With r2SCAN with spin–orbit coupling, we obtain for holes in IrGeP in Pmn21 (remark: The undoped crystal's own electrons and holes change the coefficient by 10 μV/K or more up to 10¹⁸ per cm³ at 300 K, up to 10¹⁹ at 600 K and up to 10²⁰ at 900 K, and the second set's often at heavier doping and lower temperature too. Those values hang on the gap, and on giving electrons and holes the same relaxation time. r2SCAN usually makes a gap too narrow. HSE06 gives these bands a gap of 0.45 eV) a S (600 K, doping 1e+18 cm⁻³) of 118 μV/K, a S (600 K, doping 1e+19 cm⁻³) of 207 μV/K, a S (600 K, doping 1e+20 cm⁻³) of 226 μV/K and a S (600 K, doping 1e+21 cm⁻³) of 129 μV/K.